Simulation summary

crystal; symmetry; system; functional; remark; result
Na2Ag4NbBiTe8; Amm2; -; PBE0; doubtful: the step to a band edge, which was taken from another method's bands, may not hold here; computed band gap 0.00 eV
TiRuO4(100); P-42_1m, No. 113; 9.3 Å thick film; GGA-PBE; -; "mean distance to the nearest neighbour 1.872 Å; distance between the film's outermost nuclei 9.211 Å; shortest distance between two atoms 1.811 Å"